LDA run on HgZn4Se3Te2 in No. 160, (11-20) surface, 8.3 Å film finished: electron affinity = 4.01 eV
PBEsol run on OsSbS in No. 14, (001) surface, 8.7 Å film finished: mean distance to the nearest neighbour = 2.370 Å, distance between the film's outermost nuclei = 6.948 Å, shortest distance between two atoms = 2.250 Å
LDA run on alpha-Ta2C in P-3m1, (11-20) surface, 7.7 Å film finished: work function = 3.90 eV
PBE run on Al3GaO6 in R3 finished: lattice constant a = 4.872 Å, lattice constant c = 13.24 Å, density = 4.513 g/cm³, mean distance to the nearest neighbour = 1.887 Å, mean distance from Al to its 6 nearest neighbours = 1.936 Å